First-principles data

## beta-Si3N4 [P63/m], S on N's site, charge +1, on the N site with 3 Si at 1.73 Å, atom: N with 3 Si at 1.69 to 1.74 Å, 2.9 Å from the defect
HSE06 ΔSCF on r2SCAN geometries results
remark: such values missed their lab check
N 1s binding energy shift with respect to the corresponding site in the pristine bulk: 0.66 eV
N 1s core-level binding energy shift relative to the average over N sites in the perfect crystal: 0.76 eV